DFT results

Q: What does r2SCAN give for B<sub>4</sub>Ti (space group R-3m)?
A: The energy of formation is -0.3 eV/atom.

Q: What does r2SCAN give for the (10-110) surface of Y2AlCr2F15 (space group R-3c)?
A: The adsorption energy of H2O by the try's functional is -2.23 eV.

Task: estimate the r2SCAN+rVV10 result for IrKSb (space group P4/nmm).
Answer: net moment 0.0 μB/atom

Q: What does r2SCAN give for O<sub>10</sub>Sr<sub>4</sub>Zr<sub>3</sub> (space group Pbca)?
A: The density is 5.27 g/cm³, the energy above competing phases is 5 meV/atom and the cohesive energy is 6.61 eV/atom.

Task: estimate the RPBE result for In<sub>31</sub>IrSb<sub>32</sub> (space group Cm) (remark: +2.49 eV and +2.95 eV on other faces).
Answer: adsorption energy of C by RPBE 2.31 eV

Q: What does r2SCAN+rVV10 give for Sc<sub>5</sub>Se<sub>4</sub>Te<sub>4</sub> (space group R3m)?
A: The volume is 27 Å³/atom.

Task: estimate the r2SCAN result for MoB2 (space group P63/mmc) (slab: large) (remark: −1.09 eV and −1.05 eV on other faces).
Answer: adsorption energy of NH3 by r2SCAN -1.26 eV

Q: What does r2SCAN+rVV10 give for a (10-12)-oriented surface of CdMg<sub>11</sub>O<sub>24</sub>Zn<sub>12</sub> (space group P-3m1)?
A: The semilocal electron affinity is 2.28 eV and the semilocal ionisation energy is 4.88 eV.

Task: estimate the r2SCAN result for the (110) surface of Ca3Al2Ge3O12 (space group Ia-3d).
Answer: surface energy 1.6 J/m2

Q: What does r2SCAN give for a (10-10)-oriented surface of FeN<sub>4</sub>V<sub>3</sub> (space group P6<sub>3</sub>/mmc)?
A: The work function is 4.8 eV.

Task: estimate the r2SCAN result for Cu<sub>11</sub>Ga<sub>4</sub>Zn (space group Cmm2).
Answer: energy of formation -0.1 eV/atom

Task: estimate the r2SCAN result for a (131)-oriented surface of Sn<sub>2</sub>Zr (space group Fddd).
Answer: work function 4.2 eV